Calculated properties

c-silicon, Te_{Si}-C_{i} associate, charge +2, C1 symmetry, local vibrational mode: the highest of 5, mainly a stretch of Si-C; PBEsol at r2SCAN's lattice; harmonic wavenumber (64-site cell, one k-point) 856 cm-1
a-SiO2 with 4.1 surface OH sites per nm², band of the Si-O stretch of OH bonded to Si (mixed with the motion of the slab's own bonds; the higher in wavenumber of 2 such; one mode per cell) at the reacting site before the step O-H* + Si2Cl6 → O-Si(SiCl3)Cl2* + HCl (SiCl3 = trichlorosilyl), slab model with a cell area of 1.5 nm²; r2SCAN+rVV10 (remark: such values missed their lab check in r2SCAN+rVV10; one small patch, and a learned potential made the glass); harmonic wavenumber 964 cm-1; harmonic wavenumber with D in place of H 944 cm-1
hydroxylated monoclinic HfO2(001), with 7.6 bridging OH per nm², band of the antisymmetric Hf-O stretch of O bonded to three Hf (mixed with the skeletal bend at Hf bonded to seven O; the 3rd highest in wavenumber of 3 such; one mode per cell) at the reacting site after the step O-H* + HfCl4 → O-HfCl3* + HCl, 1.1 nm² cell; r2SCAN+rVV10 (remark: such values missed their lab check in r2SCAN+rVV10; the product may have lower forms; less sure, as it couples to atoms that were held); harmonic wavenumber 513 cm-1; harmonic wavenumber with D in place of H 509 cm-1
β-Si3N4(0001) functionalized with NH2 at 6.0/nm² and NH at 6.0/nm², band of the antisymmetric N-H stretch of weakly hydrogen-bonded NH2 bonded to Si (7 modes per cell) at the reacting site before the step N-H* + MoF6 → N-MoF5* + HF, slab model with a cell area of 1.5 nm²; r2SCAN+rVV10 (remark: such values missed their lab check in r2SCAN+rVV10); harmonic wavenumber (intensity-weighted mean) 3600 cm-1; harmonic wavenumber with D in place of H 2654 cm-1